According to HSE, a Si vacancy near the interface of HfO2/SiO2 on Si0.75Ge0.25(001) strained to Si (4.5 Å into the Si0.75Ge0.25 from interface 4, the lower (001) face of Si0.75Ge0.25 against SiO2, at a site bonded to 1 Ge + 3 Si) (remark: one site in one model; shallow levels aren't counted; includes a wider rearrangement of the stack) has a stable charge with the Fermi level at the VBM of Si0.75Ge0.25 of 0.00 e and a stable charge with the Fermi level at the CBM of Si0.75Ge0.25 of -2 e.
At the RPBE//rev-vdW-DF2 level, the W(110) surface reaction step WF₆(s) + AlH₂(s) → WF₅(s) + AlH₂F(s), with (s) denoting an adsorbed surface species (remark: an adsorbed state has a lower form, perhaps behind a barrier; the path may rise further; only an estimate, as no saddle converged) shows an activation barrier from the separately adsorbed reactants of 0.49 eV.
At the HISS level, C on O's site next to interstitial Cu in alpha-quartz SiO2 (P3221) (net spin 0 μB at charge +3 and 1 μB at charge +2, in a metastable form at charge +2) (remark: the same atoms are lower as another defect; the pair isn't bound at some charges; an unsure charge correction; this method missed its lab check) shows a transition level above valence band (+3/+2) of 1.85 eV and a transition level below conduction band (+3/+2) of 7.13 eV.
According to RPBE ΔSCF on r2SCAN+rVV10 geometries, a Cl atom (bonded to W, and to Ni of the surface; one of 2 alike) of intact adsorbed WCl5 on bare (010) surface of NiSi (space group Pnma, b < a and b < c) (coverage = 0.89/nm2) (remark: not checked against measurements; the thin slab distorts; the surface is metastable, as it has a lower form; at best metastable, as a reacted form is lower) has a core-level Cl 2p3/2 binding-energy shift (relative to Cl bonded to H in gaseous HCl, after adding the adsorbate-free surface's work function) of -4.58 eV.
According to transition-state theory on RPBE with r2SCAN+rVV10's prefactor, a Sn monomer at a close-packed step on Ir(100) (remark: the same calculation in r2SCAN+rVV10 missed its lab check on barriers) has a rate per path of hopping on the terrace (25 °C) of 44 s⁻¹, a rate per path of hopping on the terrace (100 °C) of 6400 s⁻¹, a rate per path of hopping on the terrace (250 °C) of 1.9e+06 s⁻¹ and a rate per path of hopping on the terrace (400 °C) of 4.4e+07 s⁻¹.
According to binary-encounter-Bethe (BEB) theory on G0W0 levels//ωB97X-D3(BJ), gaseous Fe(CO)3(PF3) (name: tricarbonyl(trifluorophosphine)iron) (remark: not checked against measurements; a ground state's spin is unsure) has a total electron-impact ionization cross section at 10 eV of 0.354 Å², a total electron-impact ionization cross section at 12 eV of 0.869 Å², a total electron-impact ionization cross section at 15 eV of 1.64 Å², a total electron-impact ionization cross section at 20 eV of 4.28 Å², a total electron-impact ionization cross section at 30 eV of 9.90 Å² and a total electron-impact ionization cross section at 50 eV of 15.7 Å².
According to r2SCAN+rVV10 on rescaled r2SCAN geometries, Ar trapped at a vacancy of O in RuO2 (P42/mnm) (remark: not checked against measurements; run without spin, though r2SCAN would give the crystal moments; the small cell strains the interstitial, raising its energy) has a log10 of the vacancies per host atom needed to trap half of the Ar (100 °C) of -77.7, a log10 of the vacancies per host atom needed to trap half of the Ar (400 °C) of -43.1 and a log10 of the vacancies per host atom needed to trap half of the Ar (800 °C) of -27.1.
According to HSE, the N_{O}–Hᵢ complex in θ-Al₂O₃ (C2/m, No. 12) (charge +1, spin 1/2, on the O site with 3 Al at a mean 1.79 Å, about C1 symmetry, nucleus: Al with 3 O at 1.75 to 1.79 Å and 1 N at 1.83 Å, 1.83 Å from the atom with the most spin) (remark: this charge is never the stable one; the isotropic part lacks core polarization) has an isotropic ²⁷Al hyperfine coupling a of -33.3 MHz and an axial ²⁷Al hyperfine coupling b (A∥ = a + 2b) of -0.80 MHz.
According to LDA on r2SCAN+rVV10 geometries, ferroelectric orthorhombic (Pca2_1) Hf₀.₅Zr₀.₅O₂(111) sandwiched between short-circuited Pt(111) electrodes (6 cation planes thick, ordered alloy, fcc Pt strained to fit the film, abrupt single-domain model, polarization counted from cubic fluorite, with 1/2 O added for each outermost cation at its top interface, polarized away from the top interface) (remark: not checked against measurements; an electrode reconstructed; an electrode reconstructed in the reference capacitor) has a shift of the top interface's electron barrier from the stoichiometric interface's of 0.72 eV.
According to B3LYP-D4/C-PCM with no outer waters, the aqueous [Sn(C₂H₃O₂)₂(H₂O)₂] complex (distorted seesaw, singlet, ligand bound by 2 carboxyl O; ligand, in any protonation state: acetate) has a highest harmonic wavenumber of 3826 cm-1.
According to LAK on r2SCAN geometries, crystalline InP (F-43m) containing 6.25 Ca_In impurities per hundred In sites (1.2×10²¹ cm⁻³) (neutral dopant repeated periodically, cell clamped at the dopant-free r2SCAN+rVV10 lattice, SO coupling ignored) (remark: not checked against measurements) has a dopant scattering potential for holes (rms matrix element times cell volume, between states 0.76 Å⁻¹ apart and 0.25 eV from the band edge) of 42 eV Å³.
According to PBEsol on r2SCAN geometries, Hf migration by the vacancy mechanism in TaN (P-6m2) (on Ta's site, paired with a vacancy of Ta) (remark: not checked against measurements; activation energies built on it missed their lab check) has a migration barrier (within the (001) plane) of 3.83 eV, a upper bound on the migration barrier (in all three dimensions) of 3.98 eV and a top of the highest hop in which the guest moves (above the lowest guest-vacancy pair) of 3.04 eV.